{"formula": "InGaZnO4 (amorphous, low density, 5.24 g/cm³)", "case": "O atom (bonded to 3 In and 1 Ga at 1.89 to 2.26 Å), no defects, quench #6", "xc": "r2SCAN", "remark": "such values missed their lab check; a learned potential made the glass", "C_Q(¹⁷O) [MHz]": -2.41, "ηQ": 0.77}
{"formula": "amorphous indium-zinc oxide (1:1 In:Zn)", "case": "O atom (bonded to 3 In and 1 Zn; 3.89 Å from the defect) at interstitial H (charge -1; as H on metal; nearest metals In at 1.8 Å, Zn at 1.9 Å, In at 2.5 Å, In at 2.8 Å and Zn at 2.8 Å)", "xc": "r2SCAN", "remark": "such values missed their lab check; a learned potential made the glass; usually not the lowest form at this charge", "C_Q(¹⁷O) [MHz]": -1.71, "ηQ": 0.67}